Simulation summary

TaMn<sub>2</sub>Ga intermetallic (P4/mmm, No. 123), Li incorporated on the Ga sublattice, 1 in 8 by PET-OMat-S (machine-learned potential) -> ΔE<sub>sub</sub> 1.53 eV
PbCdSTe (R3m, No. 160) by PET-OMat-S (machine-learned potential) -> G<sub>VRH</sub> 15.22 GPa, VRH-averaged elastic modulus E 41.24 GPa, C<sub>11</sub> 72.98 GPa, C<sub>12</sub> 40.29 GPa, C<sub>13</sub> 35.65 GPa, C<sub>33</sub> 60.27 GPa
V2NbMoTe8 (Pmm2), Hf substituting for V (site 1 of 2), 1 in 4 by r²SCAN+rVV10 -> cell length a 3.671 Å, length of lattice vector b 13.72 Å, cell parameter along the c axis 6.352 Å, mean dopant–neighbour distance over the 6 closest atoms 2.823 Å, lattice volume change on a per-atom basis 1.906 %
In3Ga3As4Sb2 (Pmm2), Si substituting for Sb (next to 4 In), 1 in 4 by MS-PBEl (remark: doubtful: it includes the strain energy of another functional's geometry) -> ΔE<sub>sub</sub> 0.96 eV
ordered K<sub>0.5</sub>Na<sub>0.5</sub>CaBr<sub>3</sub> (R3, No. 146) by mTASK (remark: doubtful) -> electron band mass 2.13 m₀
Mg2CuGaS4 (I-42m), Pt substituting for Cu, 1 in 5 by r2SCAN -> theoretical maximum gap around the Fermi energy 0.926 eV, theoretical electronic gap between occupied and empty levels 0.709 eV
Ti2W (P21/m), (010) surface, 4.5 Å film by N12 (remark: doubtful: it includes the strain energy of another functional's geometry) -> γ<sub>surf</sub> 2.33 J/m2
CaPd<sub>4</sub>Au<sub>8</sub> intermetallic (C2/m, No. 12), neutral O interstitial, 26-atom cell by r²SCAN+rVV10 (remark: doubtful) -> near-Fermi-level density of states (DOS, window half-width ≈ 0.4 eV) 0.353 states/eV per atom
Mg<sub>3</sub>Y<sub>2</sub>Cu intermetallic (R-3m, No. 166), Ca incorporated on the Y sublattice, 1 in 8 by HSE06 -> near-Fermi-level density of states (DOS, window half-width ≈ 0.4 eV) 0.653 states/eV per atom
RbHg2F5 (Immm) by r²SCAN+D3(BJ)-ATM -> theoretical maximum gap around the Fermi energy 2.001 eV, theoretical electronic gap between occupied and empty levels 2.001 eV
V<sub>4</sub>PS<sub>8</sub> (F-43m, No. 216), neutral vacancy on the S sublattice (4-fold site), 26-atom cell, from the pure elements by MACE-MPA-0 (machine-learned potential) -> formation energy 1.34 eV
H<sub>2</sub>CuSe<sub>2</sub>O<sub>6</sub> (P2<sub>1</sub>/c, No. 14), Cr incorporated on the Cu sublattice, 1 in 4 by r²SCAN+rVV10 (remark: not the ground state) -> total spin magnetic moment of the cell 5 μ_B, largest single-site spin moment (m<sub>max</sub>) 2.538 μ_B
Ti<sub>5</sub>Ni<sub>6</sub>Al intermetallic (Immm, No. 71) by PBEsol -> average volume per atom 12.8 Å3/atom
CdNiC<sub>2</sub>O<sub>6</sub> (R-3, No. 148) by PBEsol -> largest single-site spin moment (m<sub>max</sub>) 1.595 μ_B
ordered BaScAuTe<sub>0.5</sub>Se<sub>2.5</sub> (Pm, No. 6) by PET-MAD-S 1.6 (machine-learned potential) -> average volume per atom 27.2 Å3/atom
ZrAuCu intermetallic (P-6m2, No. 187) by EAM (force field) -> average volume per atom 17.7 Å3/atom
Ni<sub>2</sub>Sn<sub>3</sub> intermetallic, (0001)-oriented film, about 12 Å thick, with Ge for the outermost Sn by HSE12s -> theoretical VBM–CBM gap 0.00 eV
Ru<sub>4</sub>Ir<sub>4</sub>Co intermetallic (I4/mmm, No. 139), neutral vacancy on the Ru sublattice, 27-atom cell by PBEsol -> near-Fermi-level density of states (DOS, window half-width ≈ 0.4 eV) 1.078 states/eV per atom, spin polarisation in the vicinity of the Fermi level -1.83 %, total spin magnetic moment of the cell 1.008 μ_B, largest single-site spin moment (m<sub>max</sub>) 0.764 μ_B
Ti<sub>2</sub>NiAl<sub>3</sub> intermetallic, (10-10)-oriented film, about 9 Å thick (on the ordered crystal's own axes), with Cu for the outermost Al by r2SCAN (remark: doubtful) -> work function φ 3.83 eV
As2OSeS (C2/m) by r²SCAN+rVV10 -> directional harmonic mean hole mass ⟨1/m<sub>h</sub>*⟩⁻¹ 0.625 m₀
CuCoCl<sub>3</sub>I (P1, No. 1) by LDA -> near-Fermi-level density of states (DOS, window half-width ≈ 0.4 eV) 0.796 states/eV per atom, spin polarisation in the vicinity of the Fermi level -30.84 %, largest single-site spin moment (m<sub>max</sub>) 2.417 μ_B
SrCuO<sub>2</sub> (strontium copper oxide), (100)-oriented film, about 9 Å thick, with Co for the outermost Cu by PBEsol (remark: doubtful) -> spin polarisation in the vicinity of the Fermi level -47.52 %
Mg<sub>2</sub>Cu<sub>3</sub>Zn intermetallic (P6<sub>3</sub>/mmc, No. 194) by GAM -> near-Fermi-level density of states (DOS, window half-width ≈ 0.4 eV) 0.334 states/eV per atom
Hf<sub>4</sub>IrAs (hafnium iridium arsenide) (P4/mcc, No. 124) by MS-PBEl (remark: doubtful: it includes the strain energy of another functional's geometry) -> formation energy from the elements -0.76 eV atom⁻¹